First-principles data

GGA-PBEsol predicts that TaWMo2C4 in Pmm2 has a lowest ω_opt(Γ) (< 0 if imaginary) of 165.8 cm⁻¹, an e-ph coupling constant of 0.349 and an electron mean free path (EMFP) at 300 K of 8.007 nm.
PET-OMat-S (machine-learned potential) predicts that Li3ScBi2 in P-3m1, No. 164 (using the Li3TbBi2 cell parameters) has a lowest ω_opt(Γ) (< 0 if imaginary) of 58.83 cm⁻¹.